Within MACE-MPA-0 (machine-learned potential), ordered GaP0.5Sb0.5 (R3m) (biaxial ε∥ = -1.2%, (0001) plane) is found to have a strain-induced change in total energy of 2.647 meV atom⁻¹ and an avg. in-plane stress (+ = tension) of -1.420 GPa.
Within HSE12, Cu2Sb-type AlGeMn (biaxial ε∥ = +2%, (110) plane) (remark: doubtful) is found to have a strain-induced change in total energy of 6.301 meV atom⁻¹ and an avg. in-plane stress (+ = tension) of 1.559 GPa.
GeS2 (I-42d) (biaxial ε∥ = +1.2%, (110) plane) was studied in MACE-MPA-0 (machine-learned potential), where its strain-induced change in total energy equals 0.919 meV atom⁻¹ and its avg. in-plane stress (+ = tension) equals 0.488 GPa.
Al5AsInSb5 (P3m1) (biaxial ε∥ = +3%, (11-20) plane) was studied in PET-MAD-S 1.6 (machine-learned potential), where its strain-induced change in total energy equals 16.38 meV atom⁻¹ and its avg. in-plane stress (+ = tension) equals 2.949 GPa.
Ca3AlO (Pm-3m) (-1% uniaxial strain along [110]) was studied in LDA (remark: doubtful: the k-mesh, or the interpolation on it, may be too coarse), where its strain-induced change in total energy equals 0.677 meV atom⁻¹ and its uniaxial stress (+ tensile, − compressive) equals -0.915 GPa.
Within PET-MAD-S 1.6+D3(BJ) (machine-learned potential), AlBN2 (Pmn21) (biaxial ε∥ = -0.5%, (001) plane) is found to have a strain-induced change in total energy of 0.747 meV atom⁻¹ and an avg. in-plane stress (+ = tension) of -3.051 GPa.
ordered AlP0.5As0.5 (P-4m2) (uniaxial [001] strain of -1.2%) was studied in LDA, where its strain-induced change in total energy equals 0.760 meV atom⁻¹ and its uniaxial stress (+ tensile, − compressive) equals -0.926 GPa.
Within r²SCAN+D3(BJ), I6SnSr2 (C2/m) (+3% (001) biaxial strain, out-of-plane dimension fixed) is found to have a strain-induced change in total energy of 6.604 meV atom⁻¹ and an avg. in-plane stress (+ = tension) of 0.726 GPa.
ordered Cd0.6Hg0.4S (R3m) (-3% [0001] uniaxial strain, lateral dimensions fixed) was studied in SevenNet-l3i5+D3(BJ) (machine-learned potential), where its strain-induced change in total energy equals 5.935 meV atom⁻¹ and its uniaxial stress (+ tensile, − compressive) equals -2.472 GPa.
orthorhombic NiSi (Pnma) (uniaxial [100] strain of -1%) was studied in SevenNet-l3i5 (machine-learned potential), where its strain-induced change in total energy equals 0.351 meV atom⁻¹ and its uniaxial stress (+ tensile, − compressive) equals -0.939 GPa.
Ag2S4SiZn (I-4) (uniaxial [110] strain of -0.8%) was studied in r²SCAN+D3(BJ)-ATM, where its strain-induced change in total energy equals 0.256 meV atom⁻¹ and its uniaxial stress (+ tensile, − compressive) equals -0.500 GPa.
NiAs-type ScTe (P63/mmc) (uniaxial [11-20] strain of +3%) was studied in PET-MAD-S 1.6 (machine-learned potential), where its strain-induced change in total energy equals 4.055 meV atom⁻¹ and its uniaxial stress (+ tensile, − compressive) equals 1.620 GPa.
Within r2SCAN, K3VO4 (I-42m) (-2% biaxial strain in the (001) plane) is found to have a strain-induced change in total energy of 1.774 meV atom⁻¹ and an avg. in-plane stress (+ = tension) of -0.737 GPa.
Mg2O7V2 (P-1) (uniaxial [100] strain of +0.8%) was studied in MACE-MPA-0 (machine-learned potential), where its strain-induced change in total energy equals 0.254 meV atom⁻¹ and its uniaxial stress (+ tensile, − compressive) equals 0.811 GPa.
I2KTl (R3m) (+4.5% [11-20] uniaxial strain, lateral dimensions fixed) was studied in PET-OMat-S (machine-learned potential), where its strain-induced change in total energy equals 4.536 meV atom⁻¹ and its uniaxial stress (+ tensile, − compressive) equals 0.671 GPa.
Within PET-OMat-S (machine-learned potential), ordered Hf0.5Zr2.5Rh2Cu (I4mm) (+4.5% (110) biaxial strain, out-of-plane dimension fixed) is found to have a strain-induced change in total energy of 56.58 meV atom⁻¹ and an avg. in-plane stress (+ = tension) of 10.39 GPa.